First-principles data

aluminum nitride AlN, C-C pair (C_N–C_N), charge +3, spin 1/2, about Cs symmetry, nucleus: Al with 3 N at 1.81 to 2.19 Å, 2 C at 1.93 to 2.24 Å and 2 Al at 2.61 Å, 2.24 Å from the atom with the most spin
functional: HSE06
Voronoi spin population of the atom: 0.104 electrons
local s-channel spin population (PAW-sphere projection): 0.016 electrons
p-projected spin magnetization within the atom's PAW sphere: 0.034 electrons
integrated d spin density inside the atomic PAW sphere: 0.014 electrons

monoclinic ZrO2 (space group P2_1/c), Si-Y pair (Si_Zr–Y_Zr), charge 0, spin 1/2, about C1 symmetry, nucleus: Y with 7 O at 2.14 to 2.39 Å, part of the defect, 4.01 Å from the atom with the most spin
functional: DD-PBE0 on HSE06 geometries
remark: a lower, rearranged state exists
Voronoi spin population of the atom: 0.000 electrons

α-Al2O3 (space group R-3c), Pd substitutional on Al (Pd_Al), charge -2, spin 1/2, about C1 symmetry, nucleus: O with 3 Al at 1.77 to 1.86 Å and 1 Pd at 2.10 Å, 2.1 Å from the atom with the most spin
functional: r2SCAN on HSE06 geometries
Voronoi spin population of the atom: 0.033 electrons

rutile TiO2 (space group P42/mnm), Mn on Ti's site, charge -2, spin 5/2, about D2h symmetry, nucleus: Ti with 6 O at 1.87 to 1.99 Å, 3.56 Å from the atom with the most spin, mean of 4 alike
functional: PBEsol on HSE06 geometries
Voronoi spin population of the atom: 0.053 electrons

Si, N-Se pair (N_Si–Se_Si), charge 0, spin 1/2, about C3v symmetry, nucleus: Si with 4 Si at 2.35 to 2.37 Å, 3.75 Å from the atom with the most spin, mean of 6 alike
functional: PBEsol on HSE06 geometries
remark: the cell is far too small for this state; sensitive to the k-mesh
Voronoi spin population of the atom: 0.010 electrons

m-HfO2, Sn-Zr pair (Sn_Hf–Zr_Hf), charge -1, spin 1/2, about C1 symmetry, nucleus: Hf with 7 O at 2.06 to 2.23 Å, 4.0 Å from the atom with the most spin
functional: r2SCAN on HSE06 geometries
remark: this charge is never the stable one
Voronoi spin population of the atom: 0.009 electrons

4H-SiC, Ga-Mg pair (Ga_Si–Mg_Si), 4H polytype, charge 0, spin 3/2, on the hexagonal site of Si and the quasi-cubic site of Si, about Cs symmetry, nucleus: Si with 4 C at 1.86 to 1.88 Å, 3.89 Å from the atom with the most spin, mean of 2 alike
functional: DD-PBE0 on HSE06 geometries
Voronoi spin population of the atom: 0.008 electrons

cubic diamond (C), substitutional Pt atom (Pt_C), charge -1, spin 3/2, about Td symmetry, nucleus: C with 4 C at 1.54 to 1.56 Å, 2.96 Å from the atom with the most spin, mean of 12 alike
functional: r2SCAN on HSE06 geometries
Voronoi spin population of the atom: 0.020 electrons

rutile SnO2, F-In pair (F_O–In_Sn), charge +1, spin 1/2, about Cs symmetry, nucleus: Sn with 5 O at 2.00 to 2.06 Å and 1 F at 2.17 Å, 3.91 Å from the atom with the most spin
functional: HSE06
Voronoi spin population of the atom: 0.000 electrons

gallium phosphide GaP, O-Si pair (O_P–Si_Ga), charge +1, spin 1/2, about Cs symmetry, nucleus: P with 4 Ga at 2.33 to 2.38 Å, 2.33 Å from the atom with the most spin, mean of 2 alike
functional: PBEsol on HSE06 geometries
remark: this charge is never the stable one
Voronoi spin population of the atom: 0.033 electrons

alpha-quartz SiO2 (space group P3221), Zr on Si's site next to interstitial F, charge 0, spin 1/2, about C1 symmetry, nucleus: Si with 4 O at 1.61 to 1.63 Å, 3.53 Å from the atom with the most spin
functional: DD-PBE0 on HSE06 geometries
Voronoi spin population of the atom: 0.000 electrons

cubic Y2O3, Al-Hf pair (Al_Y–Hf_Y), charge 0, spin 1/2, on the Y site with 6 O at a mean 2.28 Å and the Y site with 6 O at a mean 2.28 Å, about C1 symmetry, nucleus: Y with 6 O at 2.24 to 2.52 Å, with the most spin
functional: DD-PBE0 on HSE06 geometries
Voronoi spin population of the atom: 0.203 electrons

HfSiO4 (space group I41/amd), Fe on Hf's site, charge -2, spin 2, about D2d symmetry, nucleus: Fe with 8 O at 2.16 to 2.39 Å, part of the defect and with the most spin
functional: PBEsol on HSE06 geometries
Voronoi spin population of the atom: 3.656 electrons

zinc-blende SiGe, vanadium substitutional on Si, an ordered alloy, charge -1, spin 1, about Td symmetry, nucleus: V with 4 Ge at 2.47 Å, part of the defect and with the most spin
functional: PBEsol on HSE06 geometries
Voronoi spin population of the atom: 2.016 electrons

hexagonal La2O3 (space group P-3m1), N on O's site next to N on O's site, charge +1, spin 1/2, on the O site with 6 La at a mean 2.73 Å and the O site with 4 La at a mean 2.39 Å, about Cs symmetry, nucleus: La with 6 O at 2.35 to 2.78 Å and 1 N at 2.65 Å, 2.65 Å from the atom with the most spin
functional: PBEsol on HSE06 geometries
remark: this charge is never the stable one
Voronoi spin population of the atom: 0.025 electrons

Ge, substitutional Co atom (Co_Ge), at the measured lattice, charge -1, spin 1, about C3v symmetry, nucleus: Ge with 4 Ge at 2.44 to 2.45 Å, 6.18 Å from the atom with the most spin, mean of 6 alike
functional: HSE06
remark: sensitive to the k-mesh
Voronoi spin population of the atom: 0.009 electrons
local s-channel spin population (PAW-sphere projection): 0.003 electrons
p-projected spin magnetization within the atom's PAW sphere: 0.003 electrons

Si2N2O (space group Cmc2_1), Bi substitutional on Si (Bi_Si), charge 0, spin 1/2, about C1 symmetry, nucleus: Si with 1 O at 1.63 Å and 3 N at 1.72 to 1.73 Å, 1.63 Å from the atom with the most spin
functional: r2SCAN on HSE06 geometries
Voronoi spin population of the atom: -0.004 electrons

beta-Si3N4 (space group P6_3/m), B-Mg pair (B_Si–Mg_Si), charge -2, spin 1/2, about Cs symmetry, nucleus: Si with 4 N at 1.72 to 1.74 Å, 3.36 Å from the atom with the most spin, mean of 2 alike
functional: DD-PBE0 on HSE06 geometries
Voronoi spin population of the atom: 0.000 electrons

zinc-blende GaAs (space group F-43m), S on As's site next to interstitial H, charge +1, spin 1/2, about C3v symmetry, nucleus: Ga with 4 As at 2.44 to 2.45 Å, 5.86 Å from the atom with the most spin, mean of 3 alike
functional: PBEsol on HSE06 geometries
remark: this charge is never the stable one
Voronoi spin population of the atom: 0.006 electrons

hafnium zirconium oxide HfZrO4 (space group Pc), S substitutional on O (S_O), polar orthorhombic phase, Hf and Zr in alternate (001) planes, charge +1, spin 1/2, on the O site with 2 Hf and 1 Zr at a mean 2.11 Å, about C1 symmetry, nucleus: Hf with 6 O at 2.03 to 2.25 Å and 1 S at 2.37 Å, 2.37 Å from the atom with the most spin
functional: HSE06
remark: this charge is never the stable one
Voronoi spin population of the atom: -0.010 electrons
p-projected spin magnetization within the atom's PAW sphere: -0.001 electrons
integrated d spin density inside the atomic PAW sphere: -0.010 electrons